Calculated properties

MACE-MPA-0 (machine-learned potential) gives Co5PdNi (Cm) (+1% biaxial strain in the (001) plane) a mean atomic volume of 11.8 Å3/atom.
r²SCAN+rVV10 gives GeSb2S4 (R-3m) (+0.5% biaxial strain in the (0001) plane) a mean atomic volume of 22.7 Å3/atom.
PBEsol predicts that MoNiSi (F-43m) has a mean atomic volume of 14.2 Å3/atom.
GFN1-xTB (tight binding) predicts that AlB7N8 (Cmm2) has a mean atomic volume of 10.2 Å3/atom.